Computed values

r²SCAN+U gives orthorhombic RbVO<sub>3</sub> [Pbcm] a B<sub>0</sub> of 29 GPa. Experimentally, it has a bulk modulus of 42.9 GPa (single crystal, linear P-V fit, diamond-anvil single-crystal XRD).